Computed values

Au on Si's site next to interstitial O in diamond cubic Si (Fd-3m) (charge -1, Cs symmetry) was studied in PBEsol at r2SCAN's lattice, where its mean distance from O to 2 Si neighbours (for the defect's O, 64-site cell, one k-point) equals 1.633 Å.
Within HSE06 at r2SCAN's lattice, the O_N–Ge_Si center in beta-trisilicon tetranitride (charge -1, Cs symmetry) is found to have a mean distance from O to 2 Si neighbours (for the defect's O) of 1.634 Å.